Simulation summary

With r2SCAN+rVV10, we obtain for a (010)-oriented surface of Cu2MoBr6 (copper molybdenum bromide) in C2/m, no. 12 a γ_surf of 0.30 J/m2.

Calculations on the (102) surface of AcIr2Ga4 in Pnma with r2SCAN meta-GGA (remark: perhaps lowered by a distortion) yield a γ_surf of 1.26 J/m2.

With r2SCAN meta-GGA, we obtain for a (001)-oriented surface of La-Fe-Al compound LaFeAl4 in Pmma, no. 51 a γ_surf of 1.07 J/m2.

Calculations on the (110) As1 Cd1 P1 Si1 surface in I212121, no. 24 with r2SCAN+rVV10 yield a γ_surf of 0.85 J/m2.